At the DFT (r2SCAN) level, tetragonal W₃Nb₅ (110) (space group P4/mmm) (9.1 Å film) shows a N(E) within ~0.2 eV of EF of 0.936 states/eV per atom. At the DFT-PBEsol level, the (001) surface of Co6Cu (space group C2/m) (14.7 Å film) shows a N(E) within ~0.2 eV of EF of 1.032 states/eV per atom, a degree of spin polarisation around EF of -68.62 % and a largest local magnetic moment (spin contribution) of 1.829 Bohr magnetons. According to DFT-PBEsol, the (110) surface of TiNiAg (space group I4mm) (13.4 Å film) has a N(E) within ~0.2 eV of EF of 0.607 states/eV per atom. According to HISS, tetragonal AuCo₈ (space group I4/mmm) has a N(E) within ~0.2 eV of EF of 0.309 states/eV per atom, a degree of spin polarisation around EF of -41.99 % and a largest local magnetic moment (spin contribution) of 1.943 Bohr magnetons. According to DFT-PBEsol, tetragonal CuPdSrAsSb (100) (space group P4/nmm) (9.0 Å film) (remark: doubtful) has a N(E) within ~0.2 eV of EF of 0.380 states/eV per atom. According to r²SCAN+D3(BJ)-ATM, tetragonal ZnRh₂Nb (100) (space group I4/mmm) (4.0 Å film) has a N(E) within ~0.2 eV of EF of 0.965 states/eV per atom. At the vdW-DF3-opt2 level, a 2D sheet of tetragonal TaHfSe (space group P4/nmm) (1 layer) (remark: doubtful) shows a N(E) within ~0.2 eV of EF of 0.669 states/eV per atom. According to rev-vdW-DF2, monoclinic MnRhSe₄ (space group P2/m) has a N(E) within ~0.2 eV of EF of 0.475 states/eV per atom, a degree of spin polarisation around EF of 1.13 % and a largest local magnetic moment (spin contribution) of 2.892 Bohr magnetons. At the DFT-PBEsol level, a (001) film of YFe4Sn6 (about 9 Å thick (on the ordered crystal's own axes), with Pb for the outermost Sn) shows a N(E) within ~0.2 eV of EF of 0.805 states/eV per atom, a degree of spin polarisation around EF of -30.81 % and a largest local magnetic moment (spin contribution) of 1.955 Bohr magnetons. At the hybrid DFT (HSE06) level, a (110) slab of NbTi₂Sb (about 10 Å thick (on the ordered crystal's own axes)) shows a N(E) within ~0.2 eV of EF of 0.581 states/eV per atom. At the DFT (LDA) level, cubic CuCoTi₂ (space group Fm3̄m) shows a N(E) within ~0.2 eV of EF of 1.191 states/eV per atom and a Fermi velocity averaged over the Fermi surface of 2.496 10⁵ m/s. According to r²SCAN+SOC, the (0001) surface of Ba3Sr3Ca (space group P63/m) (13.7 Å film) has a N(E) within ~0.2 eV of EF of 1.554 states/eV per atom.